Calculated properties

We ran r²SCAN+U on CuZnF4 (C2/m) and found that its formation energy is -2.2 eV/atom.
When Na2PdSn (F-43m) is calculated with r²SCAN+rVV10, the formation energy is -0.2 eV/atom.
When orthorhombic Ba7Sr2Al6O18 (Pnnm, orthorhombic) is calculated with DFT (r2SCAN), the formation energy is -3.2 eV/atom.
We ran DFT (r2SCAN) on orthorhombic AuO (Pbcn, orthorhombic) and found that its formation energy is -0.1 eV/atom.
When trigonal YSi3O (P-3m1, trigonal) is calculated with r²SCAN+rVV10, the formation energy is -1.4 eV/atom.
We ran DFT (r2SCAN) on rhombohedral Hf5S8 (R-3m, rhombohedral) and found that its formation energy is -1.8 eV/atom.
When monoclinic MgGa6Al5Nb3O24 (Cm, monoclinic) is calculated with DFT (r2SCAN), the formation energy is -2.7 eV/atom.
We ran DFT (r2SCAN) on trigonal AlZr6N8 (P3m1, trigonal) and found that its formation energy is -1.7 eV/atom.
We ran DFT (r2SCAN) on monoclinic YSb3Se6 (P2_1/c, monoclinic) and found that its formation energy is -0.7 eV/atom.
When orthorhombic GdCuO2 (Pnma, orthorhombic) is calculated with DFT (r2SCAN), the formation energy is -2.5 eV/atom.
We ran hybrid DFT (HSE06) on orthorhombic TaReSi4 (F222, orthorhombic) and found that its formation energy is -0.4 eV/atom.
We ran hybrid DFT (HSE06) on MgSeO4 (Imma) and found that its formation energy is -1.4 eV/atom. Experimentally, MgSeO4 (phase not stated) has a formation enthalpy of -1.673 eV/atom (298 K).
When triclinic Rb4LiSn8TeI3Br8Cl8 (P1, triclinic) is calculated with HSEsol, the formation energy is -1.1 eV/atom.
When hexagonal Cr4C3N (P-6m2, hexagonal) is calculated with DFT (r2SCAN), the formation energy is -0.1 eV/atom.
When LaCu2CmO4 (R-3m) is calculated with r²SCAN+U, the formation energy is -2.5 eV/atom.
When monoclinic Y2ZrN3 (C2/m, monoclinic) is calculated with DFT (r2SCAN), the formation energy is -2.0 eV/atom.
We ran DFT (r2SCAN) on tetragonal Li3La2BiTe2O12 (I4_122, tetragonal) and found that its formation energy is -2.2 eV/atom.
When Ti4N3 (R-3m) is calculated with DFT (r2SCAN), the formation energy is -1.8 eV/atom.
We ran DFT (r2SCAN) on orthorhombic NaPtAlO4 (Imma, orthorhombic) and found that its formation energy is -1.9 eV/atom.
When orthorhombic RbPd2P2 (Cmcm, orthorhombic) is calculated with DFT (r2SCAN), the formation energy is -0.6 eV/atom.
When tetragonal YScH2O2 (I-42d, tetragonal) is calculated with DFT (r2SCAN), the formation energy is -2.4 eV/atom.
We ran r²SCAN+rVV10 on LiAg3Si2O6 (P21) and found that its formation energy is -1.9 eV/atom.
When Ga2SbP (I-42d) is calculated with hybrid DFT (HSE06), the formation energy is -0.3 eV/atom.
We ran DFT (r2SCAN) on cubic Na6RhH8 (Fm-3m, cubic) and found that its formation energy is -0.3 eV/atom.
When rocksalt thulium mononitride is calculated with r²SCAN+rVV10, the formation energy is -2.2 eV/atom. As measured, it has a formation enthalpy of -334 kJ/mol (rock salt).
We ran r²SCAN+U on orthorhombic RbNiO2 (Pbca, orthorhombic) and found that its formation energy is -1.2 eV/atom.
When orthorhombic ScZr2Pt2AgSn3 (Imm2, orthorhombic) is calculated with HSEsol, the formation energy is -1.0 eV/atom.
We ran r²SCAN+rVV10 on HgAl2SiAs4 (I-4) and found that its formation energy is -0.3 eV/atom.
We ran r²SCAN+rVV10 on tetragonal LaIn14As (P4/mmm, tetragonal) and found that its formation energy is -0.2 eV/atom.
We ran DFT (r2SCAN) on orthorhombic WOs2Ir (Cmcm, orthorhombic) and found that its formation energy is -0.2 eV/atom.
When RbNbS2 (P63/mmc) is calculated with r²SCAN+rVV10, the formation energy is -1.4 eV/atom.
We ran DFT (r2SCAN) on trigonal Ca4Ta2O9 (P-3c1, trigonal) and found that its formation energy is -3.3 eV/atom.